DFT results

## Ho2Al (Pnma)
r²SCAN results
formation energy: -0.35 eV/atom

## PRhSe (P213, no. 198)
r²SCAN results
formation energy: -0.74 eV/atom

## CsS3TbZn (Cmcm, no. 63)
r²SCAN+rVV10 results
formation energy: -1.79 eV/atom

## AgSbSe2 (R-3m)
r²SCAN results
formation energy: -0.21 eV/atom
experimental value: AgSbSe2 (Fm-3m): formation enthalpy = -91 kJ/mol (298 K, EMF)

## CrO16Rh3Sr8 (I-42m, no. 121)
r²SCAN results
formation energy: -2.37 eV/atom

## BiMn2O6 (P-31m)
r²SCAN+U results
formation energy: -1.65 eV/atom

## Ga2Se2Te (Cc, no. 9)
r²SCAN+rVV10 results
formation energy: -0.57 eV/atom

## Ba6IrBi2 (P21/c)
r²SCAN+rVV10 results
formation energy: -0.72 eV/atom

## As2MnO2Sr2Zn2 (I4/mmm, no. 139)
r²SCAN results
formation energy: -1.56 eV/atom

## BiIrS (Pca21, no. 29)
r²SCAN results
formation energy: -0.33 eV/atom

## CrFe3Li3O8 (C2/m, no. 12)
r²SCAN+U results
formation energy: -1.92 eV/atom

## CsTi3Si2O(PO4)6 (C2/c)
r²SCAN+U results
formation energy: -2.83 eV/atom

## Ce2MgRb2Se6 (C2/m, no. 12)
r²SCAN+rVV10 results
formation energy: -1.68 eV/atom

## AsGe3P2 (C2/m, no. 12)
r²SCAN+rVV10 results
formation energy: -0.03 eV/atom

## Cr5GaIr6 (Immm, no. 71)
r²SCAN results
formation energy: -0.29 eV/atom

## Pd4SnSb3 (Imm2)
r²SCAN results
formation energy: -0.45 eV/atom

## SrNiRh (Imma)
r²SCAN results
formation energy: -0.14 eV/atom

## Zr12InAl3 (P4/mmm)
r²SCAN results
formation energy: -0.31 eV/atom

## AgCu2NiCl6 (P-1)
r²SCAN+U results
formation energy: -0.74 eV/atom

## Sr2OIBr (C2/m)
r²SCAN+rVV10 results
formation energy: -2.53 eV/atom

## CaIrPtSi2 (P4/nmm, no. 129)
r²SCAN results
formation energy: -1.03 eV/atom

## MgNi2O4 (Cmcm, no. 63)
r²SCAN+U results
formation energy: -1.51 eV/atom

## SrAgAu2Zn (I-4m2)
r²SCAN results
formation energy: -0.46 eV/atom

## ordered ScHf1.5Zr0.5 (C2/c, no. 15)
r²SCAN results
formation energy: 0.05 eV/atom